Calculated properties

At the SevenNet-0 (machine-learned potential) level, U2Co3Ge (#194) shows a polycrystalline shear modulus in the Voigt-Reuss-Hill approximation of 15.94 GPa, an isotropic Young's modulus in the Voigt–Reuss–Hill (VRH) scheme of 46.37 GPa, a second-order elastic constant C11 of 200.6 GPa, a second-order elastic constant C12 of 128.7 GPa, a second-order elastic constant C13 of 155.1 GPa and a second-order elastic constant C33 of 316.1 GPa.
At the HSE06 hybrid DFT level, the (11-20) surface of CaCu2As2 (P-3m1) (8.0 Å film) (remark: doubtful: it includes the strain energy of another functional's geometry) shows an E_surf of 0.69 J m⁻².
At the BEEF-vdW level, the (001) surface plane of ZrNb2Mo2 (#63) (d_slab = 7.0 Å) shows a DOS within ~0.2 eV of EF of 1.239 states/eV per atom.
At the r2SCAN meta-GGA level, a neutral Sr vacancy in Sr2InTaO6 (C2/m) (30-atom cell) shows an average displacement of first-nearest-neighbor atoms away from the defect site of 0.263 Å and a maximum host-atom displacement of 0.314 Å.
At the r2SCAN+D3(BJ) level, Ba2ZnO2Cl2 (#12) shows a computed maximum bandgap in the neighbourhood of the Fermi energy of 4.559 eV and a computed HOMO-LUMO energy gap ΔEHL of 4.559 eV.
According to r2SCAN+rVV10+SOC, Pb substituting for Sn (6-fold site) in SrRuSn3 (I4mm) (1 in 15) (remark: doubtful: it includes the strain energy of another functional's geometry) has a substitutional energy of 0.41 eV.
According to r2SCAN+D3(BJ), an atomically thin sheet of Pt3TeSe5 (#146) (1 monolayer) has an avg. NN distance rNN of 2.526 Å, a vertical distance between the top and bottom atoms of 2.797 Å and an a of 6.465 Å.
At the r2SCAN meta-GGA level, Fe2Pd2NiPt5 (#1) shows a computed band-gap energy of 0.00 eV.
At the r2SCAN meta-GGA level, In(Al) in Ti5Al2C3 MAX phase (16.7% In doping) shows an a of 3.076 Å, a length of lattice vector c of 48.79 Å, an average nearest-neighbor distance at the 12-coordinate dopant site of 3.012 Å and a change in average atomic volume of 1.207 %.
According to r2SCAN meta-GGA, V(Ni)^0 in CaNi2Ga2 (#139) (cell size N_atoms = 25) has a DOS within ~0.4 eV of EF of 0.566 states/eV per atom.
At the r2SCAN meta-GGA level, Hf5TaC4N2 (#164) shows a DOS within ~0.4 eV of EF of 0.177 states/eV per atom.
At the TM level, the (110) surface of Sr2MgZn (Fm-3m) (11.2 Å film) shows a DOS within ~0.2 eV of EF of 0.962 states/eV per atom.
According to HSE06 hybrid DFT, a neutral B interstitial in MoSi (P4/nmm) (32-atom cell) has a DOS within ~0.4 eV of EF of 0.296 states/eV per atom.
At the BEEF-vdW level, the (010) surface plane of CoCu5Al4 (#12) (d_slab = 7.9 Å) (remark: doubtful) shows a work function φ of 4.81 eV.
At the r2SCAN meta-GGA level, In(Ga) (next to 3 As and 1 P) in ordered GaP0.125As0.875 (#121) (1 out of 16) shows a substitutional energy of 0.33 eV.
At the OFR2 level, a neutral Ti vacancy (4-fold site) in Ti3Ge2 (P4/mbm) (30-atom cell, Ge-rich) (remark: doubtful: it includes the strain energy of another functional's geometry) shows a formation energy E_f of 1.68 eV.
At the SevenNet-0 (machine-learned potential) level, Sb(Ga)^0 in GaGe2Sb (#122) (32 atoms per supercell, pure elements as reference) shows a formation energy E_f of 0.36 eV.
According to HSE06 hybrid DFT, V(N)^0 (site 6 of 8) in ordered In0.25Al0.75N (#6) (cell size N_atoms = 32) has a computed HOMO-LUMO energy gap ΔEHL of 0.000 eV.
According to GGA-PBEsol, Fe6BSi2 (#189) has an average volume per atom of 10.4 A^3/atom.
At the GGA-PBEsol level, Ti3MoC3N (R3m) shows a second-order elastic constant C33 of 537.4 GPa, a second-order elastic constant C44 of 222.6 GPa, a VRH Poisson's ratio of 0.219, a polycrystalline longitudinal sound velocity of 9.672 km s⁻¹, a S-wave velocity of the polycrystalline material of 5.802 km s⁻¹ and an elastic-constant Debye temperature TD of 893.4 K.
At the GGA-PBEsol level, the (110) surface of MgZrIrAl (F-43m) (4.5 Å film) shows a work function φ of 3.86 eV.
At the r2SCAN meta-GGA level, a neutral B vacancy (6-fold site) in Rh3NiB2 (C2/m) (36-atom cell) shows an average displacement of first-nearest-neighbor atoms away from the defect site of -0.050 Å and a maximum host-atom displacement of 0.146 Å.
At the r2SCAN+rVV10 level, the (100) surface of LaRuNiGa2 (P4/nmm) (6.5 Å film) shows an E_surf of 1.61 J m⁻².
According to HSE06 hybrid DFT, a thin film exposing the (001) face of ZrTiSn (with a thickness of about 8 Å, orientation given in the ordered crystal's own axes) (remark: doubtful: this k-mesh is coarse for a metal) has a work function φ of 3.19 eV.